{"formula": "Ti3Ru3Ir2PtSn3", "sg": "Imm2", "xc": "DFT (r2SCAN)", "mean density of states in a window of roughly ±0.4 eV centred on E_F [states/eV per atom]": 0.323, "Voigt–Reuss–Hill shear modulus [GPa]": 96.20, "VRH-averaged elastic modulus E [GPa]": 251.9, "mixing enthalpy with respect to I-4m2 TiRuIrSn and I-4m2 TiRuPtSn [meV atom⁻¹]": -1.249, "ν_H": 0.309, "polycrystalline longitudinal elastic wave velocity v_l [km s⁻¹]": 5.346}
{"formula": "Zr2Rh2Ag", "sg": "P4/mbm", "case": "Zr-site Hf, on 1 of 12 sublattice sites", "xc": "r²SCAN+SOC", "mean density of states in a window of roughly ±0.4 eV centred on E_F [states/eV per atom]": 0.629}